Crystal  System  Method  Remark  Log10 of the reaction probability per collision (400 °C)
Mo(110), with half a layer of O in threefold hollows (2×1)  reaction MoCl5 → MoCl4* + Cl* at a full inhibitor layer of (dimethylamino)trimethylsilane (bound by SiMe3(NMe2) → SiC3H9* + C2H6N*; 1.1 per nm²), 1.82 nm² cell, gas at 10 Pa  transition-state theory on optB88-vdW//r2SCAN+rVV10  not checked against measurements; an upper limit; the inhibitors move aside, over an unknown barrier; with estimated vibrations  0.0
pristine TiN(100)  reaction [CH3O3S]* + MoCl5 → Cl* + [CH3O3S]MoCl4* at a full inhibitor layer of methanesulfonic acid (bound by MeSO3H → CH3SO3* + ½ H2; 5.6 per nm²), supercell area 1.78 nm², p_gas = 10 Pa  transition-state theory on r2SCAN+rVV10  not checked against measurements; from a constrained structure, not a true saddle; with estimated vibrations  -32.2